Computed values

We ran r2SCAN on r2SCAN+rVV10 geometries on reacted SiH3 (split into SiH2 (on O and Ru) and H (on Ru)) on Ru(0001)-p(2×2)-O (θ = 1/4, hcp sites) (0.99 nm⁻² coverage) (remark: other products may be lower) and found that its work function with the adsorbate is 5.30 eV.